Simulation summary

an O vacancy near the interface of orthorhombic HfO2(100) on amorphous SiO2, 5.7 Å into the amorphous SiO2 from interface 1, at a site bonded to 2 Si, Fermi level at the VBM of orthorhombic HfO2, against O2 molecules | HISS (remark: one site in one model; includes a wider rearrangement of the stack; not converged with the cell's size; not checked against measurements) | formation energy (charge -1) 12.19 eV | formation energy (charge -2) 17.98 eV
beta-Si₃N₄, complex of O in an interstitial position and P at the Si position, M_tot = 0 μ_B at q = +1, M_tot = 1 μ_B at q = 0, metastable state at q = +1 | DD-r²SCAN + one-dimensional multiphonon theory with HSE06 coupling (remark: it has rearranged away from the named sites; a lower electronic state was found; the pair isn't bound at some charges; one vibration describes it poorly; such values missed their lab check badly, and real capture can be far faster) | direct multiphonon capture cross-section at 300 K (hole capture at charge 0) 8.6e-22 cm²
hydroxylated α-Al₂O₃(0001) surface with 5.1 terminal and 5.1 bridging OH groups per nm², surface O atom (bonded to 3 Al; 2.4 Å below the adsorbate-free surface's top heavy atom) beside reacted aniline (turned into C6H8N (with H from the slab, with no bond to the surface)), adsorption density 0.73 nm⁻² | r²SCAN+rVV10 (remark: other products may be lower) | shortest bond length O-Al 1.74 Å | longest bond length O-Al 1.87 Å
baddeleyite-type HfO₂, complex of Sc at the Hf position and S at the O position, charge 0, spin 1/2, on the O site with 3 Hf at a mean 2.08 Å, about C1 symmetry, nucleus: O with 2 Hf at 2.04 to 2.07 Å and 1 Sc at 2.25 Å, 2.35 Å from the atom with the most spin | DD-PBE0 on HSE06 geometries (remark: this charge is never the stable one) | isotropic ¹⁷O hyperfine coupling a -55.2 MHz | axial ¹⁷O hyperfine coupling b (A∥ = a + 2b) -45.9 MHz | quadrupole coupling eQVzz/h of ¹⁷O -3.54 MHz | net spin on the atom (in its Voronoi cell) 0.276 electrons
initially bare amorphous InGaZnO₄, with O replaced by 2 Br at 0.9 per nm², recoil ejection of ZnBr from the surface, ZnBr (bridging ligands included) given a 12.58 eV kick normal to and out of the surface, 2 Zn-O, 1 Zn-Br and 1 Br-Zn bonds to the surface, Zn lying 1.53 Å below the top atom, 1.16 nm² lateral cell, 0 K, one MD run | r²SCAN molecular dynamics (remark: a learned potential made the glass) | greatest force pulling the ZnBr back 2.80 eV/Å | rise of the ZnBr at the greatest force 2.58 Å | angle of its flight from the normal (as the ZnBr comes clear) 40 degrees | kinetic energy of its lateral motion (as the ZnBr comes clear) 1.35 eV | kinetic energy of its rotation and vibration (as the ZnBr comes clear) 0.76 eV | kinetic energy of the slab (as the ZnBr comes clear) 1.07 eV
amorphous In-Ga mixed oxide with a molar In-to-Ga ratio of 2:1, Ga atom (bonded to 5 O; 3.77 Å from the defect) at an O vacancy (charge +2; the missing O was bonded to 4 In; nearest metals In at 2.3 Å, In at 2.3 Å, In at 2.5 Å, In at 2.7 Å and Ga at 3.8 Å) | DFT (r2SCAN) (remark: such values missed their lab check; a learned potential made the glass) | quadrupole coupling C_Q of ⁷¹Ga 16.5 MHz | field-gradient asymmetry η 0.67
AlN(10-10), with one NH2 on each top Al and one H on each top N, C atom (in C6H18N3Sn; bonded to 3 H and N; one of 6 alike) of the adsorbed product of the step N-H* + Sn(NMe2)4 → N-Sn(NMe2)3* + HNMe2, coverage 1.08 per nm² | PBEsol ΔSCF on r²SCAN+rVV10 geometries (remark: not checked against measurements; the product may have lower forms) | core-level C 1s binding-energy shift (relative to C bonded to 3 H and N in gaseous Sn(NMe2)4) -1.70 eV
gaseous RuF2(CO)4, name: tetracarbonyldifluororuthenium | G0W0@ωB97X-D3(BJ)//ωB97X-D3(BJ) (remark: not checked against measurements) | binding energy of occupied level 1 (counted from the highest, with levels of like energy grouped) 10.0 eV | binding energy of occupied level 2 (counted from the highest, with levels of like energy grouped) 10.6 eV | binding energy of occupied level 3 (counted from the highest, with levels of like energy grouped) 11.8 eV | binding energy of occupied level 4 (counted from the highest, with levels of like energy grouped) 12.6 eV | binding energy of occupied level 5 (counted from the highest, with levels of like energy grouped) 12.8 eV | binding energy of occupied level 6 (counted from the highest, with levels of like energy grouped) 12.9 eV